At the HSE06 hybrid DFT level, an Al3Ga2As4Sb(010) slab (space group Imm2, no. 44) (film 4.1 angstroms in thickness) shows a calculated minimum direct energy gap of 1.883 eV.

According to HSE06 hybrid DFT, a BiF2Cl(001) slab (space group Cmcm, no. 63) (film 3.6 angstroms in thickness) has a calculated minimum direct energy gap of 4.753 eV.